Simulation summary

We ran PBEsol on the W solute atom at the (0001) surface of hexagonal ruthenium metal (Ru) (P63/mmc) (unreconstructed, with the A step (close-packed, with a square microfacet), on the vicinal (01-19) surface with terraces 10.5 Å wide on average, between A and B steps in turn, one W per 8.1 Å of step, with W attached to the step as an adatom) and found that its W magnetic moment is 0.0 Bohr magnetons.